{"formula": "V6RhGa", "sg": "Pm-3", "case": "neutral Rh vacancy, 32-atom cell", "xc": "SCAN+rVV10", "density of states within about 0.4 eV of the Fermi energy [states/eV per atom]": 1.085}